compound  symmetry  method  lattice constant a [Å]
CrSr$_{2}$AsO$_{6}$  Fm-3m  PBE+U  7.768